Calculated properties

Ba3In2Ge4 in C2/m, As_Ge (next to 3 In), 1 in 12; HSE06; substitution energy -0.69 eV
Au4FBr3 in Cmm2, Va_F^0, 32-atom cell; HSE06+D3(BJ); theoretical largest eigenvalue gap in the neighborhood of the Fermi level 1.458 eV; theoretical E_gap (HOMO-LUMO) 0.000 eV
Ti5Si3 in P63/mcm, Sb substituting for Si, 1 in 18; rVV10 (remark: doubtful: it includes the strain energy of another functional's geometry); substitution energy 1.15 eV
YScSe2 in P4/mmm, Cl substituting for Se (next to 2 Sc and 4 Y), 1 in 16; MACE-MPA-0 (machine-learned potential); substitution energy 0.93 eV